orthorhombic ordered Ga0.5Al0.5P0.25As0.75 in Fmm2 / r2SCAN / mean electronic relative permittivity 9.349 / long-wavelength refractive index (mean over directions) 3.058
rhombohedral Sc2Ru3Ni in R-3m / M06-SX / computed band gap 0.00 eV
CsRbThBaS4 in P2/m / r2SCAN (remark: doubtful) / hole mass (harmonic mean over directions) 0.929 m_e
hexagonal Hf2Sn in P6_3/mmc / PBEsol / bulk modulus 124 GPa
rhombohedral TaMoSi3C5 in R3m / HSE12s / volume 11.5 Å³/atom
Nb6C3N2 in C2/m / PBEsol / lowest optical phonon at the zone centre (negative if imaginary) 159.9 cm⁻¹ / electron-phonon coupling constant λ 0.634 / electrons' mean free path at 300 K 4.212 nm
tetragonal LaRu2SiGeN in I4mm / r2SCAN / volume 16.7 Å³/atom
hexagonal BaHSCl in P6_3mc / r²SCAN+D3(BJ)-ATM / lowest optical phonon at the zone centre (negative if imaginary) 47.40 cm⁻¹ / mean electronic relative permittivity 3.192 / long-wavelength refractive index (mean over directions) 1.787 / birefringence (extraordinary less ordinary index) -0.064
BaAu3Ag2 in P6/mmm / PBEsol / density of states within about 0.2 eV of the Fermi level 0.449 states/eV per atom / shear modulus (Hill average) 28.22 GPa / Young's modulus (Hill average) 76.86 GPa / elastic constant C11 123.3 GPa / elastic constant C12 68.21 GPa / elastic constant C13 75.53 GPa
tetragonal YZrAs in P4/nmm / PBEsol / density of states within about 0.2 eV of the Fermi level 0.899 states/eV per atom / shear modulus (Hill average) 51.21 GPa / Young's modulus (Hill average) 131.3 GPa / elastic constant C11 137.9 GPa / elastic constant C12 94.83 GPa / elastic constant C13 61.73 GPa
Al2GeSe in I-42d / LDA (remark: without LO-TO splitting) / top optical phonon 393 cm-1
tetragonal Nb2CuSn in P4/mmm / r2SCAN (remark: doubtful) / electron-phonon coupling constant λ 0.468
monoclinic Ge4Si3C in Pm, -3.6% (100) biaxial strain / PET-OMat-S (machine-learned potential) / energy relative to the unstrained cell 28.52 meV/atom / mean in-plane stress, positive in tension -6.930 GPa
HgZn4STe4 in I-4 / PBEsol (remark: doubtful) / mean electronic relative permittivity 9.715 / long-wavelength refractive index (mean over directions) 3.117
L21-TiNi2Al / PBEsol / computed band gap 0.00 eV; vs measured: band gap = 0 eV (Heusler, a metal, no gap)
tetragonal TiIrCu2 in P4/mmm / PET-OMat-S (machine-learned potential) / shear modulus (Hill average) 65.94 GPa / Young's modulus (Hill average) 176.3 GPa / elastic constant C11 256.6 GPa / elastic constant C12 175.1 GPa / elastic constant C13 134.4 GPa / elastic constant C33 233.0 GPa
rhombohedral Rb4MgP2 in R-3m / MACE-MPA-0 (machine-learned potential) / lowest optical phonon at the zone centre (negative if imaginary) 34.74 cm⁻¹
cubic LiZrRhSi in F-43m / HSE06 / computed band gap 2.19 eV
tetragonal W3Fe5 in P4/mmm, at a pressure of 1.5 GPa / LDA (VWN) / density of states within about 0.2 eV of the Fermi level 0.877 states/eV per atom / spin polarisation near the Fermi level 3.53 % / largest spin moment on one atom 1.980 μB
Y2IrSi in Amm2, +2% uniaxial strain along [001], other dimensions held / HSE06 (remark: without LO-TO splitting) / top optical phonon 329 cm-1
Ga3Al3P2Sb4 in P3m1, +1.5% uniaxial strain along [11-20] / r2SCAN / energy relative to the unstrained cell 1.521 meV/atom / uniaxial stress, positive in tension 1.334 GPa
D022 VPt3 in I4/mmm / BEEF-vdW / computed band gap 0.00 eV
rhombohedral CdB2SiO6 in R-3 / HSE06 / density 4.686 g/cm³ / mean distance to the nearest neighbour 1.509 Å / lattice constant a 4.594 Å / lattice constant c 15.01 Å / mean distance from the Cd site to its 6 nearest neighbours 2.332 Å
orthorhombic K2LiBi in Cmcm / r2SCAN / mean electron mass 0.14 m_e
monoclinic ordered Sc2S0.5Se0.5Te2 in Pm / r²SCAN+D3(BJ) / volume 27.5 Å³/atom
tetragonal WSiO4 in I4_1md / PBEsol / volume 9.4 Å³/atom
rhombohedral Hf2CS in R-3m / PBEsol (remark: without LO-TO splitting) / top optical phonon 604 cm-1
monoclinic ordered SiS0.5Se1.5 in C2 / r2SCAN / hole mass (harmonic mean over directions) 1.020 m_e
orthorhombic perovskite LaInO3, -0.75% axial strain in the [100] direction / r2SCAN (remark: without LO-TO splitting) / top optical phonon 616 cm-1
rhombohedral ordered In0.8Ga0.2As0.2Sb0.8 in R3m / PET-OMat-S (machine-learned potential) / shear modulus (Hill average) 18.86 GPa / Young's modulus (Hill average) 48.71 GPa / elastic constant C11 68.43 GPa / elastic constant C12 27.24 GPa / elastic constant C13 20.73 GPa / elastic constant C33 76.14 GPa
triclinic ordered BeZn0.75Cd0.25Se2 in P1 / MACE-MPA-0 (machine-learned potential) / transverse speed of sound in a polycrystal 2.567 km/s / elastic Debye temperature 308.5 K
tetragonal Mg4Sb2O in I4/mmm, constrained to the Mg4Bi2O lattice / MACE-MPA-0 (machine-learned potential) / lowest optical phonon at the zone centre (negative if imaginary) 74.23 cm⁻¹